hybrid DFT (HSE06) run on cubic BAs (space group F-43m), Ga on B's site, neutral finished: nearest-neighbor Ga–As distance (4 As atoms) = 2.29 Å, longitudinal force constant Φ_L(Ga–As) for the 4 As atoms nearest to Ga = 12.4 eV/Å²